First-principles data

TlTaSe3 (Pnma) was studied in HSE12, where its calculated bandgap energy equals 1.1 eV.